DFT results

crystal & space group & functional & film's extinction coefficient k at 248 nm & film's refractive index n at 248 nm \\
\hline
2H-LiNbS$_{2}$ & - & r2SCAN with the gap of HSE06, with independent particles & 1.42 & 3.44 \\
LaAgO$_{3}$ & #167 & r2SCAN, with independent particles & 0.28 & 1.76 \\
TlSbO$_{2}$ & #57 & r2SCAN with the gap of HSE06, with independent particles & 1.67 & 2.69 \\